Simulation summary

ordered In0.75Al0.25P in Pmm2, neutral V_Al center, pure-element reservoirs, 32-atom supercell / DFT-PBE / formation energy 4.89 eV
ZnBaPF in P4/nmm, neutral Li_i center, pure-element reservoirs, 32-atom supercell / SevenNet-l3i5 (machine-learned potential) / formation energy -0.07 eV